Simulation summary

freestanding GaN thin film with (0001) orientation and 7 cation layers derived from the wurtzite structure (P63mc), 2×2 surface unit cell (35 Å²) with 3 each of OH⁻ and H⁺ adsorbed on the positive and negative sides, respectively
functional: r²SCAN+rVV10
remark: not checked against measurements
mean nearest-neighbor cation–anion distance in cation layer 1 from the polarization's positive face: 2.003 Å
mean nearest-neighbor cation–anion distance in cation layer 2 from the polarization's positive face: 1.939 Å
mean nearest-neighbor cation–anion distance in cation layer 3 from the polarization's positive face: 1.949 Å
mean nearest-neighbor cation–anion distance in cation layer 4 from the polarization's positive face: 1.948 Å
mean nearest-neighbor cation–anion distance in cation layer 5 from the polarization's positive face: 1.948 Å
mean nearest-neighbor cation–anion distance in cation layer 6 from the polarization's positive face: 1.949 Å

freestanding (100)-oriented antipolar Pbca Hf0.5Zr0.5O2 thin film with a thickness of 6 cation layers, orientation given in the axes of a 10.0 × 5.2 × 5.1 Å cell, Hf planes alternating with Zr planes, 2 HF per surface, in-plane cell area 27 Å²
functional: r²SCAN+rVV10
remark: not checked against measurements
average bond length in cation layer 1 from the surface (averaged over both surfaces): 2.110 Å
average bond length in cation layer 2 from the surface (averaged over both surfaces): 2.142 Å
average bond length in cation layer 3 from the surface (averaged over both surfaces): 2.141 Å

a free-standing (100) film of 6 cation layers cut from cubic (fluorite, Fm-3m) CeO2, with 1 × (O added as a peroxide) on each face per 29 Å² cell
functional: r²SCAN+rVV10
remark: not checked against measurements
average bond length in cation layer 1 from the surface (averaged over both surfaces): 2.296 Å
average bond length in cation layer 2 from the surface (averaged over both surfaces): 2.340 Å
average bond length in cation layer 3 from the surface (averaged over both surfaces): 2.347 Å